Calculated properties

low-density amorphous InGaZnO4 (5.24 g/cm³), O atom (bonded to 2 In, 1 Ga and 1 Zn; 3.71 Å from the defect) at interstitial H (charge +1; as a hydroxyl; nearest metals In at 2.6 Å, In at 2.6 Å, In at 2.9 Å, Ga at 3.1 Å and In at 3.1 Å) | LAK on r2SCAN geometries (remark: such values missed their lab check; a learned potential made the glass) | ¹⁷O C_Q -1.90 MHz